DFT results

1. AgBi2O3F in P21/m, (010) surface, 3.5 Å film: HSEsol+SOC (remark: doubtful: it includes the strain energy of another functional's geometry) γ_surf 0.24 J m⁻²
2. Y2ZrPd9 in P4/mmm, neutral palladium vacancy defect (VPd) (site 2 of 4), calculated in a cell of 24 atoms: r2SCAN+SOC DOS near EF (about ±0.4 eV) 0.287 states/eV per atom
3. La2OS2 (0 1 0) surface in Cmc21, 7.6 Å thick: r²SCAN IP 4.95 eV
4. SrZnBiF in P4/nmm, selenium substituting for bismuth (SeBi), substituted fraction x = 1/8: LDA (remark: doubtful: it includes the strain energy of another functional's geometry) substitution energy -0.88 eV
5. Co4Ni (0 1 0) surface in Immm, 3.5 Å thick: HSE06 (remark: doubtful: the cells may be in different spin or electronic states, so their differences needn't come from the stated change) electron work function 4.16 eV
6. full-Heusler MnCo2Ge: PBEsol+DMFT largest paramagnetic-state d-shell local moment at long times 3.400 μ_B, max. instantaneous d moment 3.580 μ_B
7. WIr2Al8 in Immm: r²SCAN lattice parameter a 4.063 Å, lattice constant b 7.402 Å, c-axis length 11.02 Å, crystal density 7.860 g/cm^3, average nearest-neighbor distance ⟨dNN⟩ 2.597 Å, minimum nearest-neighbour distance 2.588 Å
8. Rb3Lu2ScPo6 in C2/m: PBEsol (remark: doubtful: it relaxed to a cell whose proportions differ from the given one's by over 8%) directional harmonic mean hole mass ⟨1/mh*⟩⁻¹ 0.186 m₀, Voigt–Reuss–Hill shear modulus 16.23 GPa, E_Hill 40.70 GPa, highest Gamma-point phonon wavenumber of the calculated cell 178.5 1/cm, mixing enthalpy with respect to R-3m RbScPo2 and R-3m RbLuPo2 1.598 meV/atom, Poisson's ratio (Voigt–Reuss–Hill average) 0.254
9. InGa7Te3Se5 in P3m1, Sn substituting for Ga (site 3 of 7), 1 in 21: LDA (remark: doubtful: it includes the strain energy of another functional's geometry) substitution energy 1.25 eV
10. Co5Ni2Al5 in C2, neutral cobalt on the nickel site (CoNi), calculated in a cell of 36 atoms: HSE06 (remark: doubtful: the cells may be in different spin or electronic states, so their differences needn't come from the stated change) DOS near EF (about ±0.4 eV) 0.225 states/eV per atom, spin polarization around the Fermi energy -22.84 %, total spin moment per cell 27.8 μ_B, maximum spin magnetic moment on a single atom 1.947 μ_B
11. Sr4SSe3 in P2/c: PBEsol (remark: without LO-TO splitting) top zone-centre optical mode 201 1/cm
12. wolframite-type zinc tungsten oxide, germanium substituting for tungsten (GeW), substituted fraction x = 1/4: AM05 theoretical widest band gap in the vicinity of the Fermi level 2.520 eV, theoretical ε(lowest unoccupied) − ε(highest occupied) 0.000 eV
13. Pt5B2 (0 0 1) surface in C2/c, 11.4 Å thick: LDA (remark: doubtful: it includes the strain energy of another functional's geometry) γ_surf 2.19 J m⁻²
14. ScInSnF6 in P3, atomically thin sheet, N = 2 layers: rVV10 cleavage energy Ecl 0.55 J m⁻²
15. Ti2CoIn in C2/m: r²SCAN lattice parameter a 12.54 Å, lattice constant b 3.094 Å, c-axis length 6.933 Å, crystal density 6.702 g/cm^3, average nearest-neighbor distance ⟨dNN⟩ 2.450 Å, lattice parameter β (conventional cell) 96.84 degrees
16. Zr3Ti2NbSn2Pb in Amm2: r²SCAN volume 21.3 Å^3/atom
17. NiAu4Cu5 (1 1 0) surface in P4/mmm, 4.1 Å thick: PET-OMat-S (machine-learned potential) γ_surf 1.23 J m⁻²
18. La3Ag3Ga6Al2In in F222: r²SCAN heat of formation -0.57 eV atom⁻¹
19. Ti3CrN4 in R-3m, neutral titanium vacancy defect (VTi) (site 2 of 2), calculated in a cell of 32 atoms: r²SCAN DOS near EF (about ±0.4 eV) 0.298 states/eV per atom, spin polarization around the Fermi energy -9.74 %, total spin moment per cell 10.29 μ_B, maximum spin magnetic moment on a single atom 2.433 μ_B
20. CuAu-ordered CuAlSe2 in P-4m2, Pb substituting for Cu, 1 in 8: r2SCAN+D3(BJ) theoretical widest band gap in the vicinity of the Fermi level 1.111 eV, theoretical ε(lowest unoccupied) − ε(highest occupied) 0.000 eV [expt.: undoped CuAlSe2 (chalcopyrite, I-42d): band gap = 2.67 eV (298 K)]
21. VCo2Pt in R-3m: r²SCAN (remark: doubtful) DOS near EF (about ±0.4 eV) 0.673 states/eV per atom, spin polarization around the Fermi energy -49.97 %, maximum spin magnetic moment on a single atom 1.754 μ_B
22. MoNi14Ge in P4/mmm, copper substituting for nickel (CuNi) (site 4 of 5), substituted fraction x = 1/28: PBEsol lattice parameter a 5.000 Å, c-axis length 6.927 Å, doped-site bond distance d_avg, averaged over the 12 nearest neighbours 2.502 Å, per-atom volume change ΔV/V0 0.332 %
23. La3Mn2Sb3O14 in R-3m, Sn substituting for Sb, 1 in 6: PBEsol total spin moment per cell 19 μ_B, maximum spin magnetic moment on a single atom 4.115 μ_B
24. Y3ScO6 in R-3: r²SCAN heat of formation -3.93 eV atom⁻¹